Computed values

optB88-vdW//rev-vdW-DF2 run on NH₂/Mo(321), surface cell area 1.11 nm² finished: average formation energy per adsorbate with respect to NH₃ and H₂ gases, 12.6 adsorbates/nm² = -0.93 eV, average formation energy per adsorbate with respect to NH₃ and H₂ gases, 16.2 adsorbates/nm² = -0.58 eV
r2SCAN+rVV10//rev-vdW-DF2 run on acetylacetonate (acac) adlayer on Ni/Si-terminated NiSi(111), 1.54 nm² cell, acac: acetylacetonate (remark: not checked against measurements) finished: coverage-dependent average formation energy per adsorbate, θ = 0.6 nm⁻², relative to CH₄, H₂O and H₂ in the gas phase = 3.40 eV, coverage-dependent average formation energy per adsorbate, θ = 1.3 nm⁻², relative to CH₄, H₂O and H₂ in the gas phase = 3.30 eV, coverage-dependent average formation energy per adsorbate, θ = 1.9 nm⁻², relative to CH₄, H₂O and H₂ in the gas phase = 3.41 eV, coverage-dependent average formation energy per adsorbate, θ = 2.6 nm⁻², relative to CH₄, H₂O and H₂ in the gas phase = 3.54 eV
rev-vdW-DF2 run on adlayer of RuCp on Ru(10-15), surface cell area 1.35 nm² (remark: not checked against measurements; at best metastable in rev-vdW-DF2) finished: E_f per adsorbate at 3.7 nm⁻² (average, referenced to Ru(s), CH₄(g) and H₂(g)) = 4.72 eV
rev-vdW-DF2 run on N(CH₃)₂(ads) on tetragonal MoSi₂(112), Si termination, surface cell area 1.24 nm² (remark: not checked against measurements) finished: coverage-dependent average formation energy per adsorbate, θ = 0.8 nm⁻², relative to CH₄, NH₃ and H₂ in the gas phase = 0.63 eV, coverage-dependent average formation energy per adsorbate, θ = 1.6 nm⁻², relative to CH₄, NH₃ and H₂ in the gas phase = 0.63 eV, coverage-dependent average formation energy per adsorbate, θ = 2.4 nm⁻², relative to CH₄, NH₃ and H₂ in the gas phase = 0.67 eV, coverage-dependent average formation energy per adsorbate, θ = 3.2 nm⁻², relative to CH₄, NH₃ and H₂ in the gas phase = 0.71 eV, coverage-dependent average formation energy per adsorbate, θ = 4.0 nm⁻², relative to CH₄, NH₃ and H₂ in the gas phase = 0.77 eV, coverage-dependent average formation energy per adsorbate, θ = 4.8 nm⁻², relative to CH₄, NH₃ and H₂ in the gas phase = 0.87 eV
r2SCAN+rVV10//rev-vdW-DF2 run on an adlayer of Cp on Ir(211), 1.09 nm² cell (remark: not checked against measurements) finished: average formation energy per adsorbate with respect to CH₄ and H₂ gases, 0.9 adsorbates/nm² = 3.54 eV, average formation energy per adsorbate with respect to CH₄ and H₂ gases, 1.8 adsorbates/nm² = 3.67 eV, average formation energy per adsorbate with respect to CH₄ and H₂ gases, 2.7 adsorbates/nm² = 3.93 eV, average formation energy per adsorbate with respect to CH₄ and H₂ gases, 3.7 adsorbates/nm² = 4.52 eV
r2SCAN+rVV10//rev-vdW-DF2 run on BH/Rh(211), surface cell area 1.07 nm² (remark: the slab's lower magnetic state isn't used) finished: average formation energy per adsorbate with respect to BH₃ and H₂ gases, 0.9 adsorbates/nm² = -2.70 eV, average formation energy per adsorbate with respect to BH₃ and H₂ gases, 3.7 adsorbates/nm² = -2.50 eV, average formation energy per adsorbate with respect to BH₃ and H₂ gases, 5.6 adsorbates/nm² = -2.41 eV, average formation energy per adsorbate with respect to BH₃ and H₂ gases, 11.2 adsorbates/nm² = -2.15 eV, average formation energy per adsorbate with respect to BH₃ and H₂ gases, 16.9 adsorbates/nm² = -1.96 eV, average formation energy per adsorbate with respect to BH₃ and H₂ gases, 18.7 adsorbates/nm² = -1.89 eV
optB88-vdW//rev-vdW-DF2 run on overlayer of CH on Si-terminated C54-phase TiSi₂(111), surface cell area 1.36 nm² (remark: not checked against measurements; lies above a mixture of thinner and denser layers in rev-vdW-DF2) finished: average formation energy per adsorbate with respect to CH₄ and H₂ gases, 6.6 adsorbates/nm² = 1.26 eV
optB88-vdW//rev-vdW-DF2 run on adsorbed layer of CH on Al-terminated Al₃Ti(110), surface cell area 1.4 nm² (remark: not checked against measurements) finished: average formation energy per adsorbate with respect to CH₄ and H₂ gases, 0.7 adsorbates/nm² = 1.14 eV, average formation energy per adsorbate with respect to CH₄ and H₂ gases, 2.1 adsorbates/nm² = 1.16 eV, average formation energy per adsorbate with respect to CH₄ and H₂ gases, 4.3 adsorbates/nm² = 1.24 eV, average formation energy per adsorbate with respect to CH₄ and H₂ gases, 6.4 adsorbates/nm² = 1.32 eV